| Crystal | Symmetry | System | Method | Mean transverse strain [%] |
|---|---|---|---|---|
| Hf2TiNb3N6 | P3m1 | -1.5% uniaxial strain along [11-20] | DFT-LDA | 0.515 |
| Al4Te2SeS | P3m1, No. 156 | -1% [1-100] uniaxial strain | PBE+D3(BJ) | 0.233 |